a-InGaZnO₄ at a low density of 5.24 g/cm³, Zn atom (bonded to 4 O; 3.47 Å from the defect) at interstitial H (charge -1; as H on metal; nearest metals Zn at 1.7 Å, Zn at 1.8 Å, Zn at 3.5 Å, Ga at 3.6 Å and In at 3.7 Å) | r2SCAN (remark: such values missed their lab check; a learned potential made the glass; usually not the lowest form at this charge; includes a lasting rearrangement of the glass; the sign means little, as η is near 1) | quadrupole coupling C_Q of ⁶⁷Zn: 27.5 MHz | field-gradient asymmetry η: 0.95
amorphous oxide with a metal composition of In:Ga:Zn = 1:3:6, Zn atom (bonded to 4 O; to 5 O without the defect; 2.11 Å from the defect) at an O vacancy (charge 0; the missing O was bonded to 1 Ga and 3 Zn; nearest metals Zn at 2.1 Å, Zn at 2.1 Å, Zn at 2.5 Å, Ga at 2.6 Å and Ga at 3.1 Å) | HSE06 on r2SCAN geometries (remark: such values missed their lab check; a learned potential made the glass) | quadrupole coupling C_Q of ⁶⁷Zn: 22.9 MHz
amorphous oxide with a metal composition of In:Ga:Zn = 1:1:4, Zn atom (bonded to 4 O at 1.92 to 2.01 Å), quenched structure 4, no defects | LAK on r2SCAN geometries (remark: such values missed their lab check; a learned potential made the glass) | quadrupole coupling C_Q of ⁶⁷Zn: 10.8 MHz
amorphous In-Zn-O with In:Zn = 1:3, Zn atom (bonded to 4 O; 2.65 Å from the defect) at an O vacancy (charge +2; the missing O was bonded to 4 Zn; nearest metals Zn at 2.4 Å, Zn at 2.5 Å, Zn at 2.5 Å, Zn at 2.6 Å and Zn at 2.8 Å) | LAK on r2SCAN geometries (remark: such values missed their lab check; a learned potential made the glass) | quadrupole coupling C_Q of ⁶⁷Zn: 15.7 MHz
amorphous oxide with a metal composition of In:Ga:Zn = 1:1:2, Zn atom (bonded to 4 O; 2.75 Å from the defect) at an O vacancy (charge +2; the missing O was bonded to 1 In, 1 Ga and 2 Zn; nearest metals Zn at 2.4 Å, In at 2.5 Å, Zn at 2.7 Å, Zn at 2.9 Å and Ga at 3.0 Å) | r2SCAN (remark: such values missed their lab check; a learned potential made the glass; includes a lasting rearrangement of the glass) | quadrupole coupling C_Q of ⁶⁷Zn: 35.1 MHz | field-gradient asymmetry η: 0.85